GGA-PBE run on tetragonal AgGaS₂, (110) surface, 8.2 Å thick finished: mean distance to the nearest neighbour = 2.319 Å, distance between the film's outermost nuclei = 7.153 Å, shortest distance between two atoms = 2.188 Å
LDA run on HfTiGeSi3, (100) film, about 9 Å thick (on the ordered crystal's own axes), with Pd for the outermost Ge finished: density of states within about 0.2 eV of the Fermi level = 0.568 states/eV per atom